Calculated properties

Task: estimate the DFT (PBE) result for ZrSn3S6Te2 [Cm] (biaxially strained by +1.2% in the (001) plane).
Answer: largest Zr–ligand distance in the first coordination shell 2.591 Å and strain perpendicular to the (001) plane -0.489 %

Task: estimate the DFT (PBEsol) result for HfZr2TiSi4 [Pm] (biaxially strained by +2.4% in the (100) plane).
Answer: largest Zr–ligand distance in the first coordination shell 2.937 Å and strain perpendicular to the (100) plane -1.224 %